Calculated properties

hydroxylated (1̄11) surface of monoclinic HfO₂ with 2.3 terminal and 2.3 bridging OH groups per nm², C atom (bonded to 3 H and N; one of 10 alike) of intact adsorbed Ta(NMe2)5, at a coverage of 0.76/nm²; r2SCAN+rVV10 (remark: at best metastable, as a reacted form is lower); shortest bond length C-H: 1.09 Å; longest bond length C-H: 1.10 Å; bond length C-N: 1.45 Å; height above the adsorbate-free surface's top heavy atom: 5.3 Å